First-principles data

SCAN predicts that HfTi2N3 (C2/m) (+0.5% biaxial strain in the (010) plane) has a density of states within about 0.4 eV of the Fermi level of 0.385 states/eV per atom.